Simulation summary

(100)-oriented BiSO3F surface (P21/m), 9.1 Å film by r²SCAN => ionization energy 6.87 eV
SrAl4O7 (C2/c), substitutional potassium on the strontium site (K_{Sr}), 1 in 4 by GGA-PBEsol => net spin moment of the cell 1 μB, largest spin moment on one atom 0.328 μB
(10-11)-oriented Pt2Ag3 surface (R-3m), 9.6 Å film by MS-PBEl (remark: doubtful: it includes the strain energy of another functional's geometry) => surface energy 1.35 J/m²
Ba3MnSb2O9 (P-3m1), substitutional tin on the antimony site (Sn_{Sb}), 1 in 4 by r²SCAN => density of states within about 0.4 eV of the Fermi level 0.105 states/eV per atom, spin polarisation near the Fermi level 91.04 %, net spin moment of the cell 8.964 μB, largest spin moment on one atom 4.291 μB
Pb4SSe3 (P-1) by r²SCAN => lattice constant a 4.331 Å, lattice constant b 7.504 Å, lattice constant c 7.504 Å
TiCo2Al2 (R3m), substitutional manganese on the cobalt site (Mn_{Co}) (next to 6 Al and 6 Co), 1 in 14 by GGA-PBEsol => substitution energy 0.35 eV
SrCa3Au2O4Cl2 (Pm) by GGA-PBEsol => longitudinal speed of sound in a polycrystal 4.107 km/s, transverse speed of sound in a polycrystal 2.000 km/s, elastic Debye temperature 249.7 K
BaTlSb (P63mc) by PET-OMat-S (machine-learned potential) => volume 40.3 Å³ per atom
(010)-oriented brookite TiO2 surface, 4.6 Å film by SCAN => ionization energy 8.47 eV; vs measured: TiO2 (anatase, I41/amd): ionisation energy = 7.3 eV (valence band maximum relative to vacuum)
ScZn3InO6 (R3m), neutral zinc vacancy (V_{Zn}) (site 3 of 3), 33-atom cell by HSE => calculated widest gap near the Fermi level 2.251 eV, calculated gap between filled and empty levels 0.058 eV, net spin moment of the cell 2 μB, largest spin moment on one atom 0.316 μB
BiSbTe3 (R3m), sheet, 2 layers by HSE03 => calculated smallest direct gap 0.750 eV
Sr2NiH5 (I4mm), neutral hydrogen vacancy (V_{H}) (site 2 of 2), 32-atom cell by AM05 => density of states within about 0.4 eV of the Fermi level 0.212 states/eV per atom, spin polarisation near the Fermi level 1.54 %, net spin moment of the cell 1.052 μB, largest spin moment on one atom 0.388 μB
K4Au7Ge2 (R-3m), Al substituting for Ge, 1 in 4 by GGA-PBEsol => substitution energy 0.05 eV
TiTa3Mo4 (P4/mmm), Hf substituting for Ta (site 2 of 3), 1 in 12 by HSE => density of states within about 0.4 eV of the Fermi level 0.903 states/eV per atom
Ba2In2O5 (C2/c), substitutional germanium on the indium site (Ge_{In}), 1 in 8 by WC (remark: doubtful: it includes the strain energy of another functional's geometry) => substitution energy -0.12 eV
Pt2AuSn6 (P-31m) by SevenNet-l3i5 (machine-learned potential) => elastic constant C44 17.89 GPa, Poisson's ratio (Hill average) 0.443, longitudinal speed of sound in a polycrystal 3.046 km/s, transverse speed of sound in a polycrystal 0.972 km/s, elastic Debye temperature 112.0 K